compound, space group, case, method, defect formation enthalpy ΔH_f [eV]
NiCuAl, P3m1, "neutral Ni vacancy, 27-atom cell, from the pure elements", PET-OMat-S (machine-learned potential), 1.42